Simulation summary

When CH6N4O4 (space group P21/c) is calculated with HSE06+D3, the shortest distance from O to its first shell of neighbours is 1.249 Å and the longest distance from O to its first shell of neighbours is 1.255 Å.